According to r²SCAN, the neutral bromine self-interstitial (Brᵢ) in Al₂Te₂ClBr (space group Cm) (36-atom cell, chemical potentials of the pure elements) (remark: doubtful: it includes the strain energy of another functional's geometry) has an E_form of 0.64 eV.
At the GGA-PBEsol level, a neutral gold monovacancy (VAu) (next to 6 Ag and 6 Au) in GaAg₆Au₅ (space group C2/m) (36-atom cell, chemical potentials of the pure elements) shows an E_form of 0.93 eV.
According to PET-MAD-S 1.6 (machine-learned potential), a neutral Hf vacancy (site 4 of 5) in Hf12ZrAl3 (space group P4/mmm) (32-atom cell, from the pure elements) has an E_form of 2.21 eV.
At the LDA level, the neutral tellurium self-interstitial (Teᵢ) in BiSn₂Sb₃Te₈ (space group Cm) (42-atom cell, chemical potentials of the pure elements) (remark: doubtful: it includes the strain energy of another functional's geometry) shows an E_form of 0.97 eV.
According to GGA-PBEsol, a neutral yttrium monovacancy (VY) in Cu₂YCa₂ (space group P4/mbm) (30-atom cell, chemical potentials of the pure elements) has an E_form of 0.94 eV.
At the BEEF-vdW level, a neutral Bi vacancy in Sr2Au3Bi (space group Fmmm) (36-atom cell, from the pure elements) (remark: doubtful: it includes the strain energy of another functional's geometry) shows an E_form of 1.06 eV.
According to r²SCAN, neutral magnesium on the rhodium site (MgRh) in Rh₄Mg₈Ca (space group C2/m) (26-atom cell, chemical potentials of the pure elements) has an E_form of 1.10 eV.
According to PET-OMat-S (machine-learned potential), a neutral platinum monovacancy (VPt) in AlPtTi (space group P6₃/mmc) (36-atom cell, chemical potentials of the pure elements) has an E_form of 3.08 eV.
At the mBEEF level, a neutral interstitial fluorine atom (Fᵢ) in Hg₄Cd₃MgTe₈ (space group Pmm2) (32-atom cell, chemical potentials of the pure elements) (remark: doubtful: it includes the strain energy of another functional's geometry) shows an E_form of -1.65 eV.
According to HSE06, a neutral C-on-Si antisite (site 2 of 3) in NbWSi3C5 (space group P3m1) (40-atom cell, from the pure elements) (remark: doubtful: it includes the strain energy of another functional's geometry) has an E_form of 4.70 eV.
According to LDA, the neutral hafnium self-interstitial (Hfᵢ) in CuHfSc (space group I4mm) (27-atom cell, chemical potentials of the pure elements) (remark: doubtful: it includes the strain energy of another functional's geometry) has an E_form of 1.49 eV.
At the mBEEF level, a neutral sulfur monovacancy (VS) in Sc₃Sb₂S (space group P3̄m1) (24-atom cell, chemical potentials of the pure elements) (remark: doubtful: it includes the strain energy of another functional's geometry) shows an E_form of 4.56 eV.